DFT results

compound	symmetry	system	functional	remark	result
SrBi2O6(0001) surface	P-31m, #162	-	the study of adsorption in HSE06+D4 (starting from r2SCAN's structures)	at this coverage	OH adsorption energy (HSE06+D4) 2.54 eV
La2Ni2Bi	Cmmm	(010) surface	the study of adsorption in HSE06+D4 (starting from r2SCAN's structures)	-	OH adsorption energy (HSE06+D4) -1.40 eV; HSE06-D4 E_ad of Cl -2.35 eV; E_ads(Cl) − E_ads(OH) (HSE06+D4) -0.95 eV
GaNbO4	C2/m	(001) surface	the study of adsorption in HSE06+D4 (starting from r2SCAN's structures)	-	OH adsorption energy (HSE06+D4) 1.92 eV
LiMgAsO4	Pnma	(101) surface	the study of adsorption in HSE06+D4 (starting from r2SCAN's structures)	-	OH adsorption energy (HSE06+D4) 2.11 eV